{"formula": "protonolysis reaction BCl3(g) + PH3(g) → BCl2PH2(g) + HCl(g)", "xc": "ωB97X-D3(BJ)", "interatomic distance R(B-P) of the newly created bond in the first product [Å]": 1.90, "MBO(B–P) for the new bond in the first product": 1.21, "first product's Hirshfeld charge on boron [e]": 0.10, "newly formed H–Cl bond distance in product 2 [Å]": 1.28, "Mayer bond order of the new H-Cl bond in the second product": 0.99}